Calculated properties

Hf$_{3}$Ta$_{4}$NbC$_{8}$ in P2/m, $\mathrm{Bi_{Ta}}$ (site 1 of 3), 1 out of 8 by r²SCAN+SOC → density of states within about 0.4 eV of the Fermi level 0.235 states/eV per atom
Ba$_{3}$BiO in Pm-3m by LDA (remark: doubtful) → density of states within about 0.4 eV of the Fermi level 0.621 states/eV per atom
δ′-niobium nitride by AM05 → density of states within about 0.4 eV of the Fermi level 0.217 states/eV per atom
Pt$_{5}$SSe$_{8}$Te in P3m1 by HSE06+D3(BJ) → density of states within about 0.4 eV of the Fermi level 0.176 states/eV per atom
MgAlScCd in I4/mmm by LDA → density of states within about 0.4 eV of the Fermi level 0.470 states/eV per atom
Nb$_{3}$Ru in Fm-3m, $\mathrm{Ti_{Nb}}$ (next to 8 Nb), 1 out of 24 by r²SCAN+D3(BJ)-ATM → density of states within about 0.4 eV of the Fermi level 0.624 states/eV per atom
Ti$_{2}$MoRu in P4/mmm, $\mathrm{V_{Mo}}$[0], 32 atoms per supercell by v2-sregTM → density of states within about 0.4 eV of the Fermi level 0.937 states/eV per atom
Ag$_{4}$Sn$_{2}$Se$_{5}$ in P-1, $\mathrm{S_{Se}}$ (next to 6 Sn), 1 out of 15 by PBEsol → density of states within about 0.4 eV of the Fermi level 0.452 states/eV per atom
Ta2Co in I4/mcm, Pb substituting for Co, 1 in 8 by r2SCAN → density of states within about 0.4 eV of the Fermi level 0.864 states/eV per atom
HfTiGe in I4/mmm, neutral B interstitial, 30-atom cell by HSEsol → density of states within about 0.4 eV of the Fermi level 0.524 states/eV per atom
TaPd$_{2}$ in Immm, $\mathrm{Na_{Ta}}$, 1 out of 9 by optB88-vdW → density of states within about 0.4 eV of the Fermi level 0.586 states/eV per atom
Mg$_{2}$Pd$_{5}$Ag$_{4}$Au in Cm by r2SCAN → density of states within about 0.4 eV of the Fermi level 0.319 states/eV per atom, energy of mixing from Mg2Pd5Au5 and Mg2Pd5Ag5 in the C2/m structure -6.388 meV/atom